{"compound": "Zr3HfN4", "space_group": "Cmmm, orthorhombic", "method": "DFT (PBE)", "density [g/cm³]": 8.773, "mean distance to the nearest neighbour [Å]": 2.273, "lattice constant a [Å]": 6.485, "lattice constant b [Å]": 9.162, "lattice constant c [Å]": 3.238, "mean distance from the Zr site to its 6 nearest neighbours [Å]": 2.303}
{"compound": "AuSbTe2", "space_group": "P3m1, trigonal", "method": "DFT (PBEsol)", "density [g/cm³]": 6.905, "mean distance to the nearest neighbour [Å]": 2.768, "lattice constant a [Å]": 4.564, "mean distance from the Sb site to its 4 nearest neighbours [Å]": 2.996}
{"compound": "Co3PdGeSi3", "space_group": "Pm", "method": "DFT (PBEsol)", "density [g/cm³]": 7.322, "mean distance to the nearest neighbour [Å]": 2.290, "lattice constant a [Å]": 5.278, "lattice constant b [Å]": 3.160, "lattice constant c [Å]": 5.985, "β of the conventional cell [°]": 90.51}
{"compound": "PdYGe", "space_group": "F-43m, cubic", "method": "DFT (PBE)", "density [g/cm³]": 6.696, "mean distance to the nearest neighbour [Å]": 2.784, "lattice constant a [Å]": 6.430, "mean distance from the Ge site to its 4 nearest neighbours [Å]": 2.784}